{"compound": "Mo3WS8", "space_group": "Pmm2", "method": "GW (G0W0 from PBE)", "calculated smallest direct gap [eV]": 1.807}
{"compound": "trigonal HfZrVS₆", "space_group": "P3m1", "method": "DFT (LDA)", "remark": "doubtful: it includes the strain energy of another functional's geometry", "formation energy [eV per atom]": -1.4}
{"compound": "orthorhombic Ni₃Ag₃Al₂", "space_group": "Pmm2", "system": "biaxially strained by -1% in the (001) plane", "method": "DFT (PBE)", "calculated band gap [eV]": 0.0}
{"compound": "tetragonal Pb₂TiSnO₆", "space_group": "P4mm", "method": "DFT (PBEsol)", "hole mass (harmonic mean over directions) [m_e]": 0.664}
{"compound": "trigonal InVC₂", "space_group": "P3m1", "system": "P3m1-ordered, unlike-pair fraction 50%", "method": "SevenNet-l3i5 (machine-learned potential)", "volume [Å³ per atom]": 14}
{"compound": "hexagonal CoRu₂Ni", "space_group": "P6̄m2", "method": "PET-OMat-S (machine-learned potential)", "volume [Å³ per atom]": 12}
{"compound": "Na2SnAs2", "space_group": "Ibam", "method": "DFT (r2SCAN)", "formation energy [eV per atom]": -0.4}
{"compound": "B2 NiAl", "system": "under 1.5 GPa pressure", "method": "DFT (PBEsol)", "remark": "without LO-TO splitting", "highest zone-center phonon frequency [cm⁻¹]": 309}
{"compound": "tetragonal Ba₃GeSe₄", "space_group": "P4/mmm", "method": "DFT (PBEsol)", "elastic constant C13 [GPa]": 13.16, "elastic constant C33 [GPa]": 99.20, "elastic constant C44 [GPa]": 13.54, "Poisson's ratio (Hill average)": 0.271, "longitudinal speed of sound in a polycrystal [km/s]": 3.783, "transverse speed of sound in a polycrystal [km/s]": 2.121}
{"compound": "smithsonite (ZnCO₃)", "space_group": "R3̄c", "method": "HSE06@PBE", "calculated band gap [eV]": 5.7}
{"compound": "orthorhombic CoFe", "space_group": "Cmmm", "system": "under 4 GPa pressure", "method": "DFT (PBE)", "density of states within about 0.2 eV of the Fermi level [states/eV per atom]": 0.760, "mean Fermi velocity [10⁵ m/s]": 4.087, "spin polarisation near the Fermi level [%]": -59.38, "largest spin moment on one atom [μB]": 2.643, "experimental value": "CoFe (Pm-3m) at ambient pressure: ordered moment 2.9 μB (for Fe, ordered alloy, neutron diffraction and magnetometer)"}
{"compound": "tetragonal Ag₂Se", "space_group": "I4/mmm", "method": "DFT (PBE)", "lowest optical phonon at the zone centre (negative if imaginary) [cm⁻¹]": 42.91}